Computed values

## LaAuGe3 [Cmcm, no. 63]
r²SCAN results
unscreened plasma energy of free electrons: 5.53 eV
least unscreened plasma energy over polarisations: 2.97 eV
lowest plasmon: 14.15 eV
plasmonic quality −ε1/ε2 at 633 nm: 0.34
sunlight absorbed by an opaque piece: 34 %
daylight through a 10 nm film: 20 %

## Mg2ZnAl3 [R-3m, no. 166]
r²SCAN results
resistivity times mean free path along worst axis: 9.18 ×10⁻¹⁶ Ω m²

## VMn6Ge [P4/mmm]
r²SCAN results
electrons per atom (filled shells, Ge 4p): 3.7
band centre from the Fermi level (filled shells, Ge 4p): -3.90 eV

## TlUSe2Cl [P21/m]
r2SCAN+rVV10 results
electrons per atom (filled shells, Se 4p): 4.4
band centre from the valence band top (filled shells, Se 4p): -2.48 eV
electrons per atom (filled shells, Cl 3p): 5.3
band centre from the valence band top (filled shells, Cl 3p): -3.74 eV